Calculated properties

According to DFT-PBE, TlIn(11-20) surface (R-3m) (5.2 Å thin film) has a mean nearest-neighbour distance of 3.400 Å, an extent of the slab's atomic coordinates along the surface normal of 3.665 Å and a shortest interatomic distance d_min of 3.335 Å.
At the DFT-PBEsol level, C49 TiSi2(001) surface (8.9 Å thin film) shows a mean nearest-neighbour distance of 2.465 Å, an extent of the slab's atomic coordinates along the surface normal of 7.339 Å and a shortest interatomic distance d_min of 2.368 Å.
At the DFT-r2SCAN level, rock-salt LiCl(110) surface (Fm-3m) (9.0 Å thin film) shows a mean nearest-neighbour distance of 2.459 Å, an extent of the slab's atomic coordinates along the surface normal of 7.316 Å and a shortest interatomic distance d_min of 2.389 Å.
At the DFT-PBE level, a (010) film of Ga2AlP3 (about 12 Å thick ({110} on the underlying cubic axes), with Sb for the outermost P) shows a mean nearest-neighbour distance of 2.396 Å, a vertical distance between the top and bottom atoms of 10.97 Å and a nearest-neighbor distance between a substituted site and the rest of the film of 2.569 Å.
At the DFT-PBEsol level, LiNbO3(001) surface (C2/c) (9.8 Å thin film) shows a mean nearest-neighbour distance of 1.861 Å, an extent of the slab's atomic coordinates along the surface normal of 11.18 Å and a shortest interatomic distance d_min of 1.747 Å.
According to DFT-PBEsol, Nb3Sn(111) surface (Pm-3m) (7.2 Å thin film) has a mean nearest-neighbour distance of 2.864 Å, an extent of the slab's atomic coordinates along the surface normal of 5.455 Å and a shortest interatomic distance d_min of 2.837 Å.
According to DFT-PBE, the (010) surface of Ba2Sn (Pnma) (5.7 Å film) has a mean nearest-neighbour distance of 3.420 Å, an extent of the slab's atomic coordinates along the surface normal of 3.280 Å and a shortest interatomic distance d_min of 3.420 Å.
According to rev-vdW-DF2, a two-dimensional structure of rhombohedral GeSe (number of layers: 5) has a mean nearest-neighbour distance of 2.608 Å, a vertical distance between the top and bottom atoms of 16.14 Å and an average interlayer spacing of 3.690 Å.
According to DFT-PBE, the (001) surface of ZnSnO3 (C2/m) (7.6 Å film) has a mean nearest-neighbour distance of 1.972 Å, an extent of the slab's atomic coordinates along the surface normal of 6.830 Å and a shortest interatomic distance d_min of 1.890 Å.
At the DFT (LDA) level, ordered PtGe0.5Si0.5(010) surface (Pmc2_1) (17.9 Å thin film) shows a mean nearest-neighbour distance of 2.399 Å, an extent of the slab's atomic coordinates along the surface normal of 16.45 Å and a shortest interatomic distance d_min of 2.317 Å.
At the DFT-PBE level, ordered Cd0.5Zn0.5O(010) surface (Pmc2_1) (12.1 Å thin film) shows a mean nearest-neighbour distance of 2.032 Å, an extent of the slab's atomic coordinates along the surface normal of 9.960 Å and a shortest interatomic distance d_min of 1.971 Å.
According to DFT-PBE, the (100) surface of TiSnO4 (I-4m2) (5.8 Å film) has a mean nearest-neighbour distance of 1.932 Å, an extent of the slab's atomic coordinates along the surface normal of 5.132 Å and a shortest interatomic distance d_min of 1.777 Å.
At the DFT-PBEsol level, CuAl3(010) surface (R-3m) (8.4 Å thin film) shows a mean nearest-neighbour distance of 2.573 Å, an extent of the slab's atomic coordinates along the surface normal of 6.879 Å and a shortest interatomic distance d_min of 2.447 Å.
According to DFT-PBE, ordered Ta0.5Nb0.5Ru(110) surface (P4/mmm) (6.5 Å thin film) has a mean nearest-neighbour distance of 2.666 Å, an extent of the slab's atomic coordinates along the surface normal of 4.487 Å and a shortest interatomic distance d_min of 2.618 Å.
At the DFT-PBE level, half-Heusler TiPtGe(110) surface (F-43m) (8.5 Å thin film) shows a mean nearest-neighbour distance of 2.529 Å, an extent of the slab's atomic coordinates along the surface normal of 6.609 Å and a shortest interatomic distance d_min of 2.482 Å.
At the PBE+D3(BJ) level, a two-dimensional structure of Sb2SSeTe (R3m) (number of layers: 3) shows a mean nearest-neighbour distance of 2.824 Å, a vertical distance between the top and bottom atoms of 25.92 Å and an average interlayer spacing of 9.449 Å.